DFT results

* TaSi3C4 (Cm): PET-OMAD-S (machine-learned potential) volume 10.6 Å³ per atom
* MgLi2Sn (Fm-3m): DFT (PBE) N(E) within ~0.2 eV of EF 0.235 states/eV per atom, average vF 8.007 10⁵ m/s
* alpha-Al2O3 (R-3c): GW (G0W0@PBE) calculated electronic band gap 8.84 eV [experiment: band gap = 8.8 eV (α, 300 K)]
* Zr2Se3Te (Cm): PBE+D3(BJ) volume 25.5 Å³ per atom